Calculated properties

| Compound | Case | Functional | Remark | Reverse activation barrier from the separately adsorbed products [eV] | Energy of the transition state less that on the clean surface, both relative to the gas [eV] |
|---|---|---|---|---|---|
| surface reaction HCOOH_ads → COOH_ads + H_ads on Mo(110) with 7.1 × 10¹⁴ cm⁻² of preadsorbed F | supercell area of 1.12 nm² | RPBE//rev-vdW-DF2 | the barrier may be too high, as the path starts above the reactants' lowest state; the layer rearranges into a higher form than its reference, and a lower one may exist | 0.84 | 0.79 |